DFT results

YPd3Cu8 in P3m1 was studied in r2SCAN, where its lightness (L*) equals 82, its a* value equals 1, its colour coordinate b* equals 7 and its chroma in the CIE L*a*b* colour space equals 7.